CdPt₂Ca₂ (Immm), (110)-oriented single crystal, current in the (110) plane at 90° to [11̄1], completely diffuse boundary scattering at the surfaces
functional: r2SCAN + a Boltzmann size-effect model
remark: not checked against measurements; its bulk resistivity comes from a calculation that missed its lab check
resistivity at 295 K for a film thickness of 5 nm: 29.4 μΩ·cm
resistivity at 295 K for a film thickness of 10 nm: 20.5 μΩ·cm
resistivity at 295 K for a film thickness of 20 nm: 15.8 μΩ·cm

LuCu2 (Imma), averaged over orientations, single crystal with fully diffuse surfaces
functional: r2SCAN+SOC + a Boltzmann size-effect model
remark: not checked against measurements; its bulk resistivity comes from a calculation that missed its lab check
resistivity at 295 K for a film thickness of 5 nm: 35.7 μΩ·cm
resistivity at 295 K for a film thickness of 10 nm: 28.5 μΩ·cm
resistivity at 295 K for a film thickness of 20 nm: 24.7 μΩ·cm
resistivity at 295 K for a film thickness of 50 nm: 22.6 μΩ·cm